K2B4O7 in P-1, triclinic by BEEF-vdW → lattice constant a 6.582 Å, lattice constant b 9.785 Å, lattice constant c 10.560 Å, cell angle α 89.15 degrees, cell angle β 77.28 degrees, cell angle γ 78.93 degrees
CdCl2 in R-3m, rhombohedral by LAK (remark: without LO-TO splitting) → top optical phonon 224 cm⁻¹